Q: What does DFT-PBEsol give for FeCoAl2 (I41/amd)?
A: The net magnetization is 0.13 μ_B/atom.

Task: estimate the DFT (LDA) result for cubic Pd₂HfMg (Fm3̄m).
Answer: ΔEf -0.72 eV atom⁻¹

Task: estimate the DFT-PBEsol result for NaCdI3 (R-3) (+2% biaxial strain in the (0001) plane).
Answer: hole effective mass mh* harmonically averaged over directions 1.330 mₑ, strain energy 2.478 meV per atom and mean in-plane stress (negative in compression) 0.613 GPa

Task: estimate the HSE06+D3 result for monoclinic C₈H₈N₂O₂ (C2/c) (pressure: 3 GPa).
Answer: computed direct band gap 3.567 eV

Task: estimate the DFT-PBEsol result for orthorhombic Pt₄RhCuTi₆ (Fmmm) (remark: doubtful: it relaxed to a cell whose proportions differ from the given one's by over 8%).
Answer: computed bandgap energy 0.00 eV

Task: estimate the SevenNet-l3i5 (machine-learned potential) result for monoclinic BiCrS₂ (C2/m).
Answer: ΔEf -0.55 eV atom⁻¹

Task: estimate the DFT-r2SCAN result for cubic AlPd₃ (Pm3̄m).
Answer: C44 90.20 GPa, Poisson's ratio from the Hill-averaged bulk and shear moduli 0.359, aggregate compressional wave velocity VP 5.131 km/s, polycrystalline shear wave velocity 2.403 km/s and Debye temperature (elastic) 330.0 K

Q: What does DFT-r2SCAN give for orthorhombic AlIn₄P₄Sb (Imm2) (biaxially strained by +1.5% in the (001) plane)?
A: The longest center-to-vertex distance in the Al coordination polyhedron is 2.442 Å and the strain perpendicular to the (001) plane is -1.669 %.